Simulation summary

[transition-state theory on optB88-vdW//r²SCAN+rVV10 (no better than guessing on published processes)] clean Pt(111) vs. amorphous HfO2 with 6.7 OH/nm², initial uptake of tetrakis(dimethylamido)hafnium after the inhibitor acetylacetone (enol) (100 Pa; a full layer wherever it stays), precursor pressure at the surface 10 Pa (remark: r2SCAN+rVV10 missed its lab check on sticking probabilities; first steps on ideal surfaces, not a film's selectivity; one patch of a glass that a learned potential made; the limits are for a further step that takes 1 s or no time; this approach missed its lab check on selectivity; uptake on HfO2 may be too low): lower bound on log10(r_uptake on Pt(111) / r_uptake on HfO2) at 150 °C = 12.4, lower bound on log10(r_uptake on Pt(111) / r_uptake on HfO2) at 250 °C = 10.9, lower bound on log10(r_uptake on Pt(111) / r_uptake on HfO2) at 350 °C = 9.2, upper limit of log10 of the uptake rate on Pt(111) over that on HfO2 at 150 °C = 18.5, upper limit of log10 of the uptake rate on Pt(111) over that on HfO2 at 250 °C = 18.5, upper limit of log10 of the uptake rate on Pt(111) over that on HfO2 at 350 °C = 16.4